Computed values

Q: What does PBEsol+DMFT give for ordered FeIn$_{0.2}$Al$_{0.8}$ (P4/mmm, no. 123)?
A: The largest long-lived d-shell local moment in the paramagnetic state is 1.440 μ_B, the largest instantaneous d-shell moment m$_{inst}$ is 2.090 μ_B and the effective mass enhancement is 2.533.

Q: What does PBEsol+DMFT give for SrNiSeO6 (P312)?
A: The largest long-lived d-shell local moment in the paramagnetic state is 0.000 μ_B and the largest instantaneous d-shell moment m$_{inst}$ is 1.178 μ_B.